Cu6AlGe in Pmm2, lattice parameters set to Cu6AlSn values by PBEsol => mean nearest-neighbour distance 2.606 Å, average distance from the Ge site to its 12 nearest neighbors 2.636 Å
In3BN4 in P3m1 by r2SCAN+rVV10 => average volume per atom 13.2 Å^3/atom